Computed values

barium zinc oxysulfide (BaZnOS) in Pca21 by r2SCAN -> electron density of states mass 0.31 m_e, effective density of conduction states at 300 K 4.4e+18 per cm³, distance to the next conduction band 0.64 eV, hole mass 1.1 m_e, hole density of states mass 5.1 m_e, effective density of valence states at 300 K 2.9e+20 per cm³
NaTi2N3 in Cmcm by r2SCAN -> electron density of states mass 0.51 m_e, effective density of conduction states at 300 K 9.1e+18 per cm³, distance to the next conduction band 1.46 eV, hole mass 0.19 m_e, hole density of states mass 0.48 m_e, effective density of valence states at 300 K 8.4e+18 per cm³